DFT results

With transition-state theory on r²SCAN+rVV10 (no better than guessing on published processes), we obtain for the initial uptake of bis(cyclopentadienyl)ruthenium with no inhibitor on clean Ru(0001) vs. amorphous InGaZnO₄ with 6.9 OH/nm² (precursor pressure at the surface 10 Pa) (remark: this method missed its lab check on sticking probabilities; first steps on ideal surfaces, not a film's selectivity; one patch of a glass that a learned potential made; the slab has a lower form; this approach missed its lab check on selectivity; uptake on Ru(0001) may be too high) a log10[uptake rate on Ru(0001) / uptake rate on InGaZnO₄] at 150 °C of 16.5, a log10[uptake rate on Ru(0001) / uptake rate on InGaZnO₄] at 250 °C of 13.9 and a log10[uptake rate on Ru(0001) / uptake rate on InGaZnO₄] at 350 °C of 12.3.
With transition-state theory on r²SCAN+rVV10, we obtain for the reaction O-H* + Ru(EtCp)(NC4H4) → O-Ru(EtCp)* + pyrrole (Ru(EtCp)(NC4H4) = (ethylcyclopentadienyl)(pyrrolyl)ruthenium) at a full inhibitor layer of (dimethylamino)trimethylsilane (bound by SiMe3(NMe2) + H* → SiC3H9* + C2H7N; 2.8 per nm²) on a-SiO₂ with a surface OH coverage of 4.1 per nm² (1.45 nm² periodic slab, gas held at 10 Pa) (remark: not checked against measurements; one patch of a glass that a learned potential made; the slab has a lower form; with estimated vibrations) an activation energy for reaction out of the adsorbed state from the Arrhenius equation at 250 °C of 0.64 eV, a log10 of the prefactor of the reaction from the adsorbed state in s⁻¹ at 250 °C of 12.1, a log10 of the rate constant from the adsorbed state in s⁻¹ at 250 °C of 5.9 and a log10 of the reaction probability per surface collision at 250 °C of -11.1.
With transition-state theory on r²SCAN+rVV10, we obtain for the reaction HfCp(NMe2)3 → C11H22HfN3* + H* (by C-H scission, on the surface's metal atoms; HfCp(NMe2)3 = (cyclopentadienyl)tris(dimethylamido)hafnium) on Ru(0001), with a quarter layer of O in hcp hollows (2×2) (1.01 nm² cell, gas at 10 Pa) (remark: this method missed its lab check on sticking probabilities; crowded by its periodic images; the adsorbed molecule has a nearly broken bond; with estimated vibrations) an activation energy for reaction out of the adsorbed state from the Arrhenius equation at 250 °C of 0.22 eV, a log10 of the prefactor of the reaction from the adsorbed state in s⁻¹ at 250 °C of 14.8 and a log10 of the rate constant from the adsorbed state in s⁻¹ at 250 °C of 12.7.
Calculations on the reaction N-H* + HfCl4 → N-HfCl3* + HCl at a full inhibitor layer of (3-aminopropyl)triethoxysilane (bound by APTES → SiC9H22NO3* + H*; 1.7 per nm²) on amorphous Si₃N₄ with surface densities of 4.3 NH₂ and 4.3 NH per nm² (supercell area of 1.16 nm²) with optB88-vdW//r²SCAN+rVV10 (remark: not checked against measurements; its edge-sharing tetrahedra may be unusually reactive; one patch of a glass that a learned potential made; other bonds change too; the reference layer relaxed to a lower form; the slab has a lower form) yield an energy change of reaction from isolated reactants to adsorbed products of -0.97 eV and a ΔE, separated reactants → separated products of -0.11 eV.
With r²SCAN+rVV10, we obtain for H2 adsorbed on a full inhibitor layer of methanethiol (bound by MeSH → CH3S* + ½ H2; 6.2 per nm²) on bare TiN(100) (1.78 nm² cell) a d(H_ads–Ti_surf), shortest of 2.14 angstrom, a (d_ads − d_gas)/d_gas for the molecule's most stretched H-H bond of 3 % and a Q_Bader(adsorbate) of -0.02 e.
With rev-vdW-DF2//r²SCAN+rVV10, we obtain for tricarbonyl(trimethylenemethane)ruthenium adsorbed on aminated monoclinic HfO2(001), with 3.8 bridging NH2 and 3.8 bridging OH per nm² (1.06 nm² cell) (remark: not checked against measurements; a lower, reacted state exists; the slab has a lower form) a molecular ΔE_ads (negative for binding) of -0.47 eV.
With r²SCAN+rVV10, we obtain for the reaction RuCp2 → C10H9Ru* + H* (by C-H scission, on the surface's metal atoms; RuCp2 = bis(cyclopentadienyl)ruthenium) on Mo(110) with a (2×1) array of threefold-coordinated O adatoms at a coverage of 0.5 ML (supercell area of 1.12 nm²) (remark: this method missed its lab check on barriers) a barrier height measured from the adsorbed state of 0.78 eV and an energy of the transition state with respect to the separated reactants of -0.06 eV.
Calculations on the reaction Mo(CO)6 → Mo(CO)5* + CO* on W-terminated WC(0001), bare (supercell area of 0.88 nm²) with RPBE//r²SCAN+rVV10 (remark: r2SCAN+rVV10 missed its lab check on barriers; a lower path may exist) yield a barrier height measured from the adsorbed state of 2.58 eV and an energy of the transition state with respect to the separated reactants of 0.86 eV.
With r²SCAN+rVV10, we obtain for the reaction [C4H9S]* + MoCl5 → Cl* + [C4H9S]MoCl4 at a full inhibitor layer of butanethiol (bound by BuSH → C4H9S* + ½ H2; 7.0 per nm²), less one molecule per cell, on clean Rh(111) surface (supercell area of 0.99 nm²) (remark: not checked against measurements; a higher saddle may lie on the way; a lower path may exist; from a constrained structure, not a true saddle; r2SCAN+rVV10's magnetism here may be an artefact; the reference layer relaxed to a lower form; the true top may be higher) an energy of the transition state with respect to the separated reactants of 2.04 eV.
With rev-vdW-DF2//r²SCAN+rVV10, we obtain for the reaction Ru(EtCp)* + H2 → RuH(EtCp)* + H* (with that H on an atom that held the fragment) on amorphous MoO3 with 4.1 OH per nm² (a model of molybdenum's native oxide), carrying the product of O-H* + Ru(EtCp)(NC4H4) → O-Ru(EtCp)* + pyrrole (supercell area of 1.46 nm²) (remark: not checked against measurements; one patch of a glass that a learned potential made; the precursor's own reaction is doubtful) an energy change of reaction from isolated reactants to adsorbed products of -0.10 eV.
Calculations on the reaction RuO4 → RuO3* + O* at a full inhibitor layer of butanethiol (bound by BuSH → C4H9S* + ½ H2; 6.1 per nm²) on clean Cu(111) surface (1.48 nm² periodic slab, gas held at 10 Pa) with transition-state theory on r²SCAN+rVV10 (remark: not checked against measurements; from a constrained structure, not a true saddle; includes a rearrangement of the surface; the inhibitors move aside, over an unknown barrier; the top may be a constrained point on the way into the layer; the top of the way in, as none of the reaction's own was located; with estimated vibrations) yield a log10(k_rev/s⁻¹) at 250 °C of -9.1.
With r²SCAN+rVV10, we obtain for the reaction [C4H9S]* + MoCl5 → Cl* + [C4H9S]MoCl4 at a full inhibitor layer of butanethiol (bound by BuSH → C4H9S* + H*; 3.6 per nm²) on clean CoSi₂(111) terminated by a Si-Co-Si trilayer (supercell area of 1.10 nm²) (remark: not checked against measurements; the adsorbed precursor is ionized, so this holds only at about one per cell) a barrier height measured from the adsorbed state of 1.76 eV.
With transition-state theory on r²SCAN+rVV10, we obtain for the reaction C3H9OSi* + H2O → C3H10OSi + OH* at a full inhibitor layer of (dimethylamino)trimethylsilane (bound by SiMe3(NMe2) + H* → SiC3H9* + C2H7N; 2.8 per nm²) on wurtzite CoO(0001) with 5.7 bridging OH per nm² (a model of cobalt's native oxide) (1.40 nm² cell, gas at 10 Pa) (remark: this method missed its lab check on layers' densities and losses) an Ea for desorption of the gaseous product (Arrhenius, 250 °C) of 1.01 eV, a log10 of the prefactor of desorption of the gaseous product in s⁻¹ at 250 °C of 18.8 and a lg(k_des/s⁻¹) for gaseous product desorption, T = 250 °C of 9.0.
Calculations on the reaction Hf(NMe2)4 → Hf(NMe2)3* + NMe2* (Hf(NMe2)4 = tetrakis(dimethylamido)hafnium) at a full inhibitor layer of (dimethylamino)trimethylsilane (bound by SiMe3(NMe2) → SiC5H14N* + ½ H2; 1.9 per nm²) on bare TaN(100) (cubic, distorted) (supercell area of 1.54 nm²) with r²SCAN+rVV10 (remark: not checked against measurements; its electronic state is in doubt; the ideal slab's distortion is peculiar to this cell; the top is only an upper limit; the top may be a constrained point on the way into the layer; the top of the way in, as none of the reaction's own was located) yield an energy of the transition state with respect to the separated reactants of -0.55 eV and a TS energy on the inhibited surface relative to that on the uninhibited surface, each at its best site of 2.78 eV.
With r²SCAN+rVV10, we obtain for the reaction Ru(EtCp)2 → C14H17Ru* + H* (by C-H scission, and then H2O leaves to the gas; Ru(EtCp)2 = bis(ethylcyclopentadienyl)ruthenium) at a full inhibitor layer of 3-hexyne (bound by hexyne + H* → C6H11*; 2.8 per nm²) on Cu₂O(100) with a bridging OH density of 5.6 nm⁻², as a model of the native oxide on Cu (supercell area of 1.43 nm²) (remark: not checked against measurements) an energy change of reaction from isolated reactants to adsorbed products of 1.29 eV and a ΔE, separated reactants → separated products of 1.18 eV.
With transition-state theory on r²SCAN+rVV10, we obtain for HfCl4 adsorbed on a full inhibitor layer of benzoic acid (bound by PhCOOH → C7H5O2* + ½ H2; 2.0 per nm²) on bare W(110) (1.48 nm² cell) (remark: not checked against measurements; the inhibitors move aside, over an unknown barrier; with estimated vibrations) an Arrhenius activation energy of molecular desorption at 250 °C of 0.77 eV, a log10 of the desorption prefactor of the molecularly adsorbed species in s⁻¹ at 250 °C of 18.3, a log10 k_des (k_des in s⁻¹) for desorption of the intact molecule at 150 °C of 9.1, a log10 k_des (k_des in s⁻¹) for desorption of the intact molecule at 250 °C of 10.9 and a log10 k_des (k_des in s⁻¹) for desorption of the intact molecule at 350 °C of 12.1.